Simulation summary

When Fe2Ni3 (space group C2/m) is calculated with r²SCAN, the crystal elongation from the Wulff construction is 1.02, the Wulff shape flatness is 1.009, the Wulff-shape surface energy Σγ_hkl A_hkl/ΣA_hkl is 2.32 J/m^2, the E_form (5 nm NP) is 0.131 eV atom⁻¹ and the Wulff shape sphericity Ψ is 0.94.

We ran r²SCAN on Ti5SiSb2 (space group I4/mcm) and found that its crystal elongation from the Wulff construction is 1.07, its Wulff shape flatness is 1, its area fraction of the dominant facet family in the Wulff shape is 29 %, its Wulff-shape surface energy Σγ_hkl A_hkl/ΣA_hkl is 1.62 J/m^2, its E_form (5 nm NP) is -0.481 eV atom⁻¹ and its Wulff shape sphericity Ψ is 0.96.

We ran r²SCAN on Y2WO6 (space group P212121, orthorhombic) and found that its crystal elongation from the Wulff construction is 1.181, its Wulff shape flatness is 1.02, its area fraction of the dominant facet family in the Wulff shape is 80 %, its Wulff-shape surface energy Σγ_hkl A_hkl/ΣA_hkl is 0.95 J/m^2 and its E_form (5 nm NP) is -3.192 eV atom⁻¹.

When Sc5TaC4 (space group C2/m) is calculated with r²SCAN+rVV10, the crystal elongation from the Wulff construction is 1.05, the Wulff shape flatness is 1.16, the area fraction of the dominant facet family in the Wulff shape is 51 %, the Wulff-shape surface energy Σγ_hkl A_hkl/ΣA_hkl is 1.468 J/m^2, the E_form (5 nm NP) is -0.502 eV atom⁻¹ and the Wulff shape sphericity Ψ is 0.84.

We ran r²SCAN on L12 Fe3Ga (space group Pm-3m) and found that its crystal elongation from the Wulff construction is 1, its Wulff shape flatness is 1, its area fraction of the dominant facet family in the Wulff shape is 49 %, its Wulff-shape surface energy Σγ_hkl A_hkl/ΣA_hkl is 2.118 J/m^2, its E_form (5 nm NP) is 0.075 eV atom⁻¹ and its Wulff shape sphericity Ψ is 0.95.

When NbTe4 (space group P4/mcc, tetragonal) is calculated with r²SCAN+rVV10, the crystal elongation from the Wulff construction is 1.57, the Wulff shape flatness is 1, the area fraction of the dominant facet family in the Wulff shape is 36 %, the Wulff-shape surface energy Σγ_hkl A_hkl/ΣA_hkl is 0.33 J/m^2, the E_form (5 nm NP) is -0.288 eV atom⁻¹ and the Wulff shape sphericity Ψ is 0.93.

When CuHg2BSe4 (space group I-4, tetragonal) is calculated with r²SCAN+rVV10, the crystal elongation from the Wulff construction is 1, the Wulff shape flatness is 1.12, the area fraction of the dominant facet family in the Wulff shape is 67 %, the Wulff-shape surface energy Σγ_hkl A_hkl/ΣA_hkl is 0.40 J/m^2, the E_form (5 nm NP) is -0.129 eV atom⁻¹ and the Wulff shape sphericity Ψ is 0.92.

When Ti2SiN (space group P63/mmc) is calculated with r²SCAN, the crystal elongation from the Wulff construction is 1.51, the Wulff shape flatness is 1, the area fraction of the dominant facet family in the Wulff shape is 53.7 %, the Wulff-shape surface energy Σγ_hkl A_hkl/ΣA_hkl is 1.90 J/m^2, the E_form (5 nm NP) is -1.124 eV atom⁻¹ and the Wulff shape sphericity Ψ is 0.92.